Calculated properties

formula; system; method; remark; result
dipolar dissociation (DD) channel e⁻ + GaHF → F⁻ + [GaH]⁺ + e⁻ (gas phase); -; PBE0-D3(BJ)//ωB97X-D3(BJ); not checked against measurements; thermochemical threshold Eth(0 K) 9.14 eV
aqueous [TiCl2(H2O)4]²⁺; octahedral, singlet; B3LYP-D4/C-PCM with no outer waters; -; "O–H bond length of the H with the most positive partial charge 0.975 angstrom; E_ZPE 268.5 kJ mol⁻¹; coordination number of titanium 6"